transition-state theory with Eckart tunneling on ωB97M-V//ωB97X-D3(BJ) gives the gas-phase oxidative addition of CH₃CH₂I to the Rh amidinate Rh(Me-amd)(CO)₂ to give Rh(Me-amd)(C₂H₅)I(CO)₂ (Me-amd: N,N'-dimethylacetamidinate) (remark: this method missed its lab check on rates; may be far slower at low pressure; backside and radical paths weren't searched) a log₁₀[k∞(100 °C)/(cm³ molec⁻¹ s⁻¹)] of -38.6, a log₁₀[k∞(200 °C)/(cm³ molec⁻¹ s⁻¹)] of -33.7, a log₁₀[k∞(300 °C)/(cm³ molec⁻¹ s⁻¹)] of -30.5 and a log₁₀[k∞(400 °C)/(cm³ molec⁻¹ s⁻¹)] of -28.2.
transition-state theory with Eckart tunneling on PBE0-D3(BJ)//ωB97X-D3(BJ) gives the ScBr₂ + CH₃Br abstraction channel of the gas-phase ScBr₃ + CH₃ reaction (remark: not checked against measurements; in ωB97M-V at 300 °C it's limited by the products' separation, so only an upper bound) a log₁₀[k∞(100 °C)/(cm³ molec⁻¹ s⁻¹)] of -28.1, a log₁₀[k∞(200 °C)/(cm³ molec⁻¹ s⁻¹)] of -24.1, a log₁₀[k∞(300 °C)/(cm³ molec⁻¹ s⁻¹)] of -21.5 and a log₁₀[k∞(400 °C)/(cm³ molec⁻¹ s⁻¹)] of -19.7.
transition-state theory with Eckart tunneling on PW6B95-D3(BJ)//ωB97X-D3(BJ) gives the gas-phase oxidative addition RhH(PF3)3 + HCl → RhH2Cl(PF3)3 (remark: the same calculation in ωB97M-V missed its lab check on rates; may be far slower at low pressure) a log₁₀[k∞(100 °C)/(cm³ molec⁻¹ s⁻¹)] of -17.3, a log₁₀[k∞(200 °C)/(cm³ molec⁻¹ s⁻¹)] of -16.5, a log₁₀[k∞(300 °C)/(cm³ molec⁻¹ s⁻¹)] of -15.9 and a log₁₀[k∞(400 °C)/(cm³ molec⁻¹ s⁻¹)] of -15.5.
transition-state theory with Eckart tunneling on ωB97M-V//ωB97X-D3(BJ) gives the reaction of B(CH₃)₃ with HI to form BI(CH₃)₂ and CH₄ in the gas phase (remark: this method missed its lab check on rates) a log₁₀[k∞(100 °C)/(cm³ molec⁻¹ s⁻¹)] of -24.3, a log₁₀[k∞(200 °C)/(cm³ molec⁻¹ s⁻¹)] of -22.0, a log₁₀[k∞(300 °C)/(cm³ molec⁻¹ s⁻¹)] of -20.4 and a log₁₀[k∞(400 °C)/(cm³ molec⁻¹ s⁻¹)] of -19.3.
transition-state theory with Eckart tunneling on ωB97M-V//ωB97X-D3(BJ) gives the vapor-phase conversion of Ta(CH₃O)₅ and Si₂H₆ into TaH(CH₃O)₄ and CH₃OSiH₂SiH₃ by exchange of ligands (remark: not checked against measurements) a log₁₀[k∞(100 °C)/(cm³ molec⁻¹ s⁻¹)] of -19.8, a log₁₀[k∞(200 °C)/(cm³ molec⁻¹ s⁻¹)] of -18.9, a log₁₀[k∞(300 °C)/(cm³ molec⁻¹ s⁻¹)] of -18.4 and a log₁₀[k∞(400 °C)/(cm³ molec⁻¹ s⁻¹)] of -17.9.
transition-state theory with Eckart tunneling on PW6B95-D3(BJ)//ωB97X-D3(BJ) predicts that the gas-phase reaction Ru(acac)2(CO) + C6H5OH → RuH(OC6H5)(acac)2(CO) (second reactant: a molecular model of a phenolic hydroxyl; surface modeled: an oxidised carbon mask, or a resist; acac: acetylacetonate) (remark: not checked against measurements; in ωB97M-V at 300 °C it's limited by the product's own Gibbs energy, so only an upper bound; a species has a lower, rearranged form; needs a change of spin, so may be far slower; a path in another spin may be far faster; the path may end in a higher isomer of the product; a species is a high-lying triplet, not what would really form) has a decadic logarithm of the infinite-pressure rate coefficient in cm³ s⁻¹ molecule⁻¹ for the singlet route at 100 °C of -40.7, a decadic logarithm of the infinite-pressure rate coefficient in cm³ s⁻¹ molecule⁻¹ for the singlet route at 200 °C of -35.0, a decadic logarithm of the infinite-pressure rate coefficient in cm³ s⁻¹ molecule⁻¹ for the singlet route at 300 °C of -31.3 and a decadic logarithm of the infinite-pressure rate coefficient in cm³ s⁻¹ molecule⁻¹ for the singlet route at 400 °C of -28.7.
transition-state theory with Eckart tunneling on r²SCAN-D4//ωB97X-D3(BJ) gives the reaction MoBr₄(g) + Si₂Cl₆(g) → Mo(SiCl₃)Br₃(g) + SiBrCl₃(g) (remark: not checked against measurements) a log₁₀[k∞(100 °C)/(cm³ molec⁻¹ s⁻¹)] of -41.1, a log₁₀[k∞(200 °C)/(cm³ molec⁻¹ s⁻¹)] of -35.7, a log₁₀[k∞(300 °C)/(cm³ molec⁻¹ s⁻¹)] of -32.1 and a log₁₀[k∞(400 °C)/(cm³ molec⁻¹ s⁻¹)] of -29.6.
transition-state theory with Eckart tunneling on PW6B95-D3(BJ)//ωB97X-D3(BJ) predicts that the protolysis of Ru(Et)Cp(CO)2 with PH₃ in the gas phase, yielding Ru(C₂H₅)(PH₂)(CO)₂ + CpH (remark: the same calculation in ωB97M-V missed its lab check on rates) has a log₁₀[k∞(100 °C)/(cm³ molec⁻¹ s⁻¹)] of -33.6, a log₁₀[k∞(200 °C)/(cm³ molec⁻¹ s⁻¹)] of -29.3, a log₁₀[k∞(300 °C)/(cm³ molec⁻¹ s⁻¹)] of -26.6 and a log₁₀[k∞(400 °C)/(cm³ molec⁻¹ s⁻¹)] of -24.6.
transition-state theory with Eckart tunneling on ωB97M-V//ωB97X-D3(BJ) gives the vapor-phase reaction of CoCl₂(TMEDA) with SiH₂Cl₂ to form CoHCl(TMEDA) and SiHCl₃ (tmeda: tetramethylethylenediamine) (remark: not checked against measurements) a log₁₀[k∞(100 °C)/(cm³ molec⁻¹ s⁻¹)] of -26.1, a log₁₀[k∞(200 °C)/(cm³ molec⁻¹ s⁻¹)] of -24.0, a log₁₀[k∞(300 °C)/(cm³ molec⁻¹ s⁻¹)] of -22.7 and a log₁₀[k∞(400 °C)/(cm³ molec⁻¹ s⁻¹)] of -21.7.
transition-state theory with Eckart tunneling on PW6B95-D3(BJ)//ωB97X-D3(BJ) (ωB97X-V for some structures) predicts that the insertion reaction W(CH₃)₆ + SiCl₂ → W(SiCl₂CH₃)(CH₃)₅ in the gas phase (remark: the same calculation in ωB97M-V missed its lab check on rates; overstated, as the saddle lies below the reactants; may be far slower at low pressure) has a log₁₀[k∞(100 °C)/(cm³ molec⁻¹ s⁻¹)] of -13.6, a log₁₀[k∞(200 °C)/(cm³ molec⁻¹ s⁻¹)] of -13.9, a log₁₀[k∞(300 °C)/(cm³ molec⁻¹ s⁻¹)] of -14.2 and a log₁₀[k∞(400 °C)/(cm³ molec⁻¹ s⁻¹)] of -14.3.
transition-state theory with Eckart tunneling on ωB97M-V//ωB97X-D3(BJ) predicts that the gas-phase abstraction pathway from Ga(C₂H₅)₃ + O to Ga(CH₃CH)(C₂H₅)₂ + OH (remark: in ωB97M-V at 300 °C it's limited by collisions, so only an upper bound; overstated, as the saddle lies below the reactants; the pair may be trapped as a complex) has a log₁₀[k∞(100 °C)/(cm³ molec⁻¹ s⁻¹)] of -9.2, a log₁₀[k∞(200 °C)/(cm³ molec⁻¹ s⁻¹)] of -9.2, a log₁₀[k∞(300 °C)/(cm³ molec⁻¹ s⁻¹)] of -9.1 and a log₁₀[k∞(400 °C)/(cm³ molec⁻¹ s⁻¹)] of -9.1.
transition-state theory with Eckart tunneling on ωB97M-V//ωB97X-D3(BJ) (ωB97X-V for some structures) gives the gas-phase protolysis Ni(dmap)2 + CH3OH → Ni(CH3O)(dmap) + Hdmap (Hdmap: 1-dimethylamino-2-propanol, dmap: 1-dimethylamino-2-propoxide) (remark: this method missed its lab check on rates; in ωB97M-V at 300 °C it's limited by the products' separation, so only an upper bound; needs a change of spin, so may be far slower; another path, which needs no crossing of spins, may set the rate; overstated, as the saddle lies below the reactants) a log10 of the high-pressure rate constant k∞ (cm³ molecule⁻¹ s⁻¹) on the triplet potential energy surface at T = 100 °C of -18.1, a log10 of the high-pressure rate constant k∞ (cm³ molecule⁻¹ s⁻¹) on the triplet potential energy surface at T = 200 °C of -15.5, a log10 of the high-pressure rate constant k∞ (cm³ molecule⁻¹ s⁻¹) on the triplet potential energy surface at T = 300 °C of -13.8 and a log10 of the high-pressure rate constant k∞ (cm³ molecule⁻¹ s⁻¹) on the triplet potential energy surface at T = 400 °C of -12.6.
transition-state theory with Eckart tunneling on PBE0-D3(BJ)//ωB97X-D3(BJ) gives the reaction of SiH₂IOH with H₂O to form SiH₂(OH)₂ and HI in the gas phase (remark: the same calculation in ωB97M-V missed its lab check on rates) a log₁₀[k∞(100 °C)/(cm³ molec⁻¹ s⁻¹)] of -20.3, a log₁₀[k∞(200 °C)/(cm³ molec⁻¹ s⁻¹)] of -18.9, a log₁₀[k∞(300 °C)/(cm³ molec⁻¹ s⁻¹)] of -18.0 and a log₁₀[k∞(400 °C)/(cm³ molec⁻¹ s⁻¹)] of -17.3.
transition-state theory with Eckart tunneling on r²SCAN-D4//ωB97X-D3(BJ) predicts that the reaction of Ta(CH₃O)₄(OH) with H₂O to form Ta(CH₃O)₃(OH)₂ and CH₃OH in the gas phase (remark: the same calculation in ωB97M-V missed its lab check on rates; overstated, as the saddle lies below the reactants) has a log₁₀[k∞(100 °C)/(cm³ molec⁻¹ s⁻¹)] of -11.4, a log₁₀[k∞(200 °C)/(cm³ molec⁻¹ s⁻¹)] of -11.9, a log₁₀[k∞(300 °C)/(cm³ molec⁻¹ s⁻¹)] of -12.2 and a log₁₀[k∞(400 °C)/(cm³ molec⁻¹ s⁻¹)] of -12.3.
transition-state theory with Eckart tunneling on ωB97M-V//ωB97X-D3(BJ) predicts that the vapor-phase conversion of TaI₅ and SiCl₄ into TaClI₄ and SiCl₃I by exchange of ligands (remark: not checked against measurements) has a log₁₀[k∞(100 °C)/(cm³ molec⁻¹ s⁻¹)] of -29.0, a log₁₀[k∞(200 °C)/(cm³ molec⁻¹ s⁻¹)] of -26.1, a log₁₀[k∞(300 °C)/(cm³ molec⁻¹ s⁻¹)] of -24.2 and a log₁₀[k∞(400 °C)/(cm³ molec⁻¹ s⁻¹)] of -22.9.
transition-state theory with Eckart tunneling on PBE0-D3(BJ)//ωB97X-D3(BJ) predicts that the reaction of In(CH₃)₃ with HBr to form In(CH₃)₂Br and CH₄ in the gas phase (remark: the same calculation in ωB97M-V missed its lab check on rates) has a log₁₀[k∞(100 °C)/(cm³ molec⁻¹ s⁻¹)] of -12.8, a log₁₀[k∞(200 °C)/(cm³ molec⁻¹ s⁻¹)] of -12.9, a log₁₀[k∞(300 °C)/(cm³ molec⁻¹ s⁻¹)] of -12.9 and a log₁₀[k∞(400 °C)/(cm³ molec⁻¹ s⁻¹)] of -12.9.
transition-state theory with Eckart tunneling on ωB97M-V//ωB97X-D3(BJ) gives the gas-phase abstraction Rh(Me-amd)(CO)₂ + NH₂ → Rh(CH₃NC(CH₂)NCH₃)(CO)₂ + NH₃ (Me-amd: N,N'-dimethylacetamidinate) (remark: not checked against measurements) a log₁₀[k∞(100 °C)/(cm³ molec⁻¹ s⁻¹)] of -17.1, a log₁₀[k∞(200 °C)/(cm³ molec⁻¹ s⁻¹)] of -16.5, a log₁₀[k∞(300 °C)/(cm³ molec⁻¹ s⁻¹)] of -16.0 and a log₁₀[k∞(400 °C)/(cm³ molec⁻¹ s⁻¹)] of -15.5.
transition-state theory with Eckart tunneling on ωB97M-V//ωB97X-D3(BJ) predicts that the gas-phase oxidative addition Ir(acac)(CO)2 + PH3 → IrH(acac)(PH2)(CO)2 (acac: acetylacetonate) (remark: this method missed its lab check on rates; may be far slower at low pressure) has a log₁₀[k∞(100 °C)/(cm³ molec⁻¹ s⁻¹)] of -25.7, a log₁₀[k∞(200 °C)/(cm³ molec⁻¹ s⁻¹)] of -23.1, a log₁₀[k∞(300 °C)/(cm³ molec⁻¹ s⁻¹)] of -21.3 and a log₁₀[k∞(400 °C)/(cm³ molec⁻¹ s⁻¹)] of -20.1.
transition-state theory with Eckart tunneling on ωB97M-V//ωB97X-D3(BJ) predicts that the bimolecular oxidative-addition reaction between Pt(CH₃)₂(CO)(g) and HBr(g) producing PtH(CH₃)₂Br(CO)(g) (remark: this method missed its lab check on rates; part of the path wasn't followed, so the barrier may be higher; overstated, as the saddle lies below the reactants; may be far slower at low pressure) has a log₁₀[k∞(100 °C)/(cm³ molec⁻¹ s⁻¹)] of -10.0, a log₁₀[k∞(200 °C)/(cm³ molec⁻¹ s⁻¹)] of -10.5, a log₁₀[k∞(300 °C)/(cm³ molec⁻¹ s⁻¹)] of -10.9 and a log₁₀[k∞(400 °C)/(cm³ molec⁻¹ s⁻¹)] of -11.2.
transition-state theory with Eckart tunneling on PBE0-D3(BJ)//ωB97X-D3(BJ) predicts that the gas-phase abstraction Rh(MeCp)(chd) + OH → Rh(cyclo[CH2CHCHCHCHCH])(MeCp) + H2O (chd: 1,3-cyclohexadiene) (remark: not checked against measurements; in ωB97M-V at 300 °C it's limited by collisions, so only an upper bound; part of the path wasn't followed, so the barrier may be higher; overstated, as the saddle lies below the reactants) has a log₁₀[k∞(100 °C)/(cm³ molec⁻¹ s⁻¹)] of -9.3, a log₁₀[k∞(200 °C)/(cm³ molec⁻¹ s⁻¹)] of -9.2, a log₁₀[k∞(300 °C)/(cm³ molec⁻¹ s⁻¹)] of -9.2 and a log₁₀[k∞(400 °C)/(cm³ molec⁻¹ s⁻¹)] of -9.2.
transition-state theory with Eckart tunneling on PBE0-D3(BJ)//ωB97X-D3(BJ) gives the Si(OCH₂)(OCH₃)₃ + H₂O abstraction channel of the gas-phase Si(OCH₃)₄ + OH reaction (remark: overstated, as the saddle lies below the reactants) a log₁₀[k∞(100 °C)/(cm³ molec⁻¹ s⁻¹)] of -9.5, a log₁₀[k∞(200 °C)/(cm³ molec⁻¹ s⁻¹)] of -10.0, a log₁₀[k∞(300 °C)/(cm³ molec⁻¹ s⁻¹)] of -10.4 and a log₁₀[k∞(400 °C)/(cm³ molec⁻¹ s⁻¹)] of -10.7.
transition-state theory with Eckart tunneling on r²SCAN-D4//ωB97X-D3(BJ) gives the gas-phase protolysis MoH2Cp2 + HBr → MoHCp2Br + H2 (remark: the same calculation in ωB97M-V missed its lab check on rates) a log₁₀[k∞(100 °C)/(cm³ molec⁻¹ s⁻¹)] of -23.8, a log₁₀[k∞(200 °C)/(cm³ molec⁻¹ s⁻¹)] of -21.5, a log₁₀[k∞(300 °C)/(cm³ molec⁻¹ s⁻¹)] of -19.9 and a log₁₀[k∞(400 °C)/(cm³ molec⁻¹ s⁻¹)] of -18.8.
transition-state theory with Eckart tunneling on ωB97M-V//ωB97X-D3(BJ) gives the bimolecular oxidative-addition reaction between Mo(CH₂CHCHCH₂)₂(g) and CH₄(g) producing MoH(CH₂CHCHCH₂)₂(CH₃)(g) (remark: this method missed its lab check on rates; one step's saddle wasn't found in DFT; needs a change of spin, so may be far slower; another path, which needs no crossing of spins, may set the rate; may be far slower at low pressure) a decadic logarithm of the infinite-pressure rate coefficient in cm³ s⁻¹ molecule⁻¹ for the singlet route at 100 °C of -16.8, a decadic logarithm of the infinite-pressure rate coefficient in cm³ s⁻¹ molecule⁻¹ for the singlet route at 200 °C of -16.3, a decadic logarithm of the infinite-pressure rate coefficient in cm³ s⁻¹ molecule⁻¹ for the singlet route at 300 °C of -15.9 and a decadic logarithm of the infinite-pressure rate coefficient in cm³ s⁻¹ molecule⁻¹ for the singlet route at 400 °C of -15.5.
transition-state theory with Eckart tunneling on r²SCAN-D4//ωB97X-D3(BJ) predicts that the gas-phase ligand exchange HfH(CH3O)3 + SiH4 → HfH2(CH3O)2 + SiH3OCH3 (remark: not checked against measurements) has a log₁₀[k∞(100 °C)/(cm³ molec⁻¹ s⁻¹)] of -22.2, a log₁₀[k∞(200 °C)/(cm³ molec⁻¹ s⁻¹)] of -19.2, a log₁₀[k∞(300 °C)/(cm³ molec⁻¹ s⁻¹)] of -18.0 and a log₁₀[k∞(400 °C)/(cm³ molec⁻¹ s⁻¹)] of -17.2.
transition-state theory with Eckart tunneling on r²SCAN-D4//ωB97X-D3(BJ) predicts that the gas-phase abstraction Sc(Me-amd)Cp2 + OH → Sc(CH3NC(CH2)NCH3)Cp2 + H2O (Me-amd: N,N'-dimethylacetamidinate) (remark: not checked against measurements) has a log₁₀[k∞(100 °C)/(cm³ molec⁻¹ s⁻¹)] of -10.0, a log₁₀[k∞(200 °C)/(cm³ molec⁻¹ s⁻¹)] of -10.7, a log₁₀[k∞(300 °C)/(cm³ molec⁻¹ s⁻¹)] of -11.1 and a log₁₀[k∞(400 °C)/(cm³ molec⁻¹ s⁻¹)] of -11.4.
transition-state theory with Eckart tunneling on PW6B95-D3(BJ)//ωB97X-D3(BJ) predicts that the gas-phase protolysis Ti(N(CH3)2)2Cl2 + CH3OH → Ti(N(CH3)2)(CH3O)Cl2 + HN(CH3)2 (remark: the same calculation in ωB97M-V missed its lab check on rates; overstated, as the saddle lies below the reactants) has a log₁₀[k∞(100 °C)/(cm³ molec⁻¹ s⁻¹)] of -15.8, a log₁₀[k∞(200 °C)/(cm³ molec⁻¹ s⁻¹)] of -15.7, a log₁₀[k∞(300 °C)/(cm³ molec⁻¹ s⁻¹)] of -15.6 and a log₁₀[k∞(400 °C)/(cm³ molec⁻¹ s⁻¹)] of -15.4.
transition-state theory with Eckart tunneling on ωB97M-V//ωB97X-D3(BJ) predicts that the vapor-phase conversion of ReF₆ and Al(C₂H₅)₃ into Re(C₂H₅)F₅ and Al(C₂H₅)₂F by exchange of ligands (remark: not checked against measurements; strong spin-orbit coupling is left out) has a log₁₀[k∞(100 °C)/(cm³ molec⁻¹ s⁻¹)] of -18.2, a log₁₀[k∞(200 °C)/(cm³ molec⁻¹ s⁻¹)] of -17.7, a log₁₀[k∞(300 °C)/(cm³ molec⁻¹ s⁻¹)] of -17.3 and a log₁₀[k∞(400 °C)/(cm³ molec⁻¹ s⁻¹)] of -17.0.
transition-state theory with Eckart tunneling on PW6B95-D3(BJ)//ωB97X-D3(BJ) gives the vapor-phase conversion of GaH₂(CH₃) and AlH₃ into GaH₃ and AlH₂(CH₃) by exchange of ligands (remark: not checked against measurements; overstated, as the saddle lies below the reactants; the pair may be trapped as a complex) a log₁₀[k∞(100 °C)/(cm³ molec⁻¹ s⁻¹)] of -9.3, a log₁₀[k∞(200 °C)/(cm³ molec⁻¹ s⁻¹)] of -9.4, a log₁₀[k∞(300 °C)/(cm³ molec⁻¹ s⁻¹)] of -9.7 and a log₁₀[k∞(400 °C)/(cm³ molec⁻¹ s⁻¹)] of -10.1.
transition-state theory with Eckart tunneling on CCSD(T)//ωB97X-D3(BJ) predicts that the bimolecular oxidative-addition reaction between Pt(CH₃)₂(g) and PH₃(g) producing PtH(CH₃)₂(PH₂)(g) (remark: the same calculation in ωB97M-V missed its lab check on rates; a lower saddle may exist; needs a change of spin, so may be far slower; may be far slower at low pressure; the pair may be trapped as a complex; a path in another spin may be far faster; strong spin-orbit coupling is left out; its basis overbinds saddles with such heavy atoms, so the barrier is probably too low) has a log10 of the high-pressure rate constant k∞ (cm³ molecule⁻¹ s⁻¹) on the triplet potential energy surface at T = 100 °C of -30.1, a log10 of the high-pressure rate constant k∞ (cm³ molecule⁻¹ s⁻¹) on the triplet potential energy surface at T = 200 °C of -26.3, a log10 of the high-pressure rate constant k∞ (cm³ molecule⁻¹ s⁻¹) on the triplet potential energy surface at T = 300 °C of -23.7 and a log10 of the high-pressure rate constant k∞ (cm³ molecule⁻¹ s⁻¹) on the triplet potential energy surface at T = 400 °C of -21.9.
transition-state theory with Eckart tunneling on ωB97M-V//ωB97X-D3(BJ) gives the gas-phase ligand exchange Si(CH3)(OCH3)3 + Al(CH3)3 → Si(CH3)2(OCH3)2 + Al(CH3O)(CH3)2 (remark: not checked against measurements) a log₁₀[k∞(100 °C)/(cm³ molec⁻¹ s⁻¹)] of -21.7, a log₁₀[k∞(200 °C)/(cm³ molec⁻¹ s⁻¹)] of -20.6, a log₁₀[k∞(300 °C)/(cm³ molec⁻¹ s⁻¹)] of -19.9 and a log₁₀[k∞(400 °C)/(cm³ molec⁻¹ s⁻¹)] of -19.3.
transition-state theory with Eckart tunneling on PBE0-D3(BJ)//ωB97X-D3(BJ) gives the gas-phase ligand exchange RuCl4 + AlI3 → RuCl3I + AlClI2 (remark: not checked against measurements; in ωB97M-V at 300 °C it's limited by collisions, so only an upper bound; a ground state's spin is unsure; overstated, as the saddle lies below the reactants) a log₁₀[k∞(100 °C)/(cm³ molec⁻¹ s⁻¹)] of -9.7, a log₁₀[k∞(200 °C)/(cm³ molec⁻¹ s⁻¹)] of -9.7, a log₁₀[k∞(300 °C)/(cm³ molec⁻¹ s⁻¹)] of -9.7 and a log₁₀[k∞(400 °C)/(cm³ molec⁻¹ s⁻¹)] of -9.6.
transition-state theory with Eckart tunneling on PW6B95-D3(BJ)//ωB97X-D3(BJ) predicts that the insertion reaction SiH₂I₂ + GeH₂ → GeH₃SiHI₂ in the gas phase (remark: the same calculation in ωB97M-V missed its lab check on rates; part of the path wasn't followed, so the barrier may be higher; overstated, as the saddle lies below the reactants; may be far slower at low pressure) has a log₁₀[k∞(100 °C)/(cm³ molec⁻¹ s⁻¹)] of -9.9, a log₁₀[k∞(200 °C)/(cm³ molec⁻¹ s⁻¹)] of -10.4, a log₁₀[k∞(300 °C)/(cm³ molec⁻¹ s⁻¹)] of -10.9 and a log₁₀[k∞(400 °C)/(cm³ molec⁻¹ s⁻¹)] of -11.3.